Q: What does MACE-MPA-0 (machine-learned potential) give for TiZrSr₂O₆ in Amm2 (started as Cm)?
A: The atomic volume is 14 Å3/atom.

Q: What does PBE+D3 give for InCu in Pm3̄m?
A: The atomic volume is 17 Å3/atom.

Q: What does SevenNet-0+D3(BJ) (machine-learned potential) give for Cd₃ZnS₃Se in P1 (P1 order with 46% unlike pairs)?
A: The atomic volume is 25 Å3/atom.

Task: estimate the SevenNet-l3i5 (machine-learned potential) result for ordered Ge₀.₇₅Sn₀.₂₅ in R3m.
Answer: atomic volume 26 Å3/atom